| Compound | Space group | Case | Theory | Remark | Calculated bandgap [eV] |
|---|---|---|---|---|---|
| ZrAuGa | - | film, in (110) orientation,, thickness t ≈ 13 Å | HSE12+SOC | doubtful: so small a gap may close between the k-points | 0.02 |
| CrAl$_{4}$ (100) surface | #87 | 9.7 Å thick | DFT (PBEsol) | - | 0.00 |
| La$_{3}$RhSe$_{2}$ (100) surface | #139 | 8.5 Å thick | hybrid DFT (HSE06) | - | 0.00 |
| MgCdTe$_{2}$ | #122 | - | DSH | - | 2.76 |
| Sc$_{3}$PTe | #11 | - | DFT (LDA) | - | 0.00 |
| RhAu2Zn3 | P4/mmm | - | DFT (PBEsol) | - | 0.00 |
| AuAg2In | P-3m1 | - | HSEsol | - | 0.00 |
| RhIr$_{2}$Te$_{6}$ (110) surface | #12 | 7.9 Å thick | hybrid DFT (HSE06) | - | 0.00 |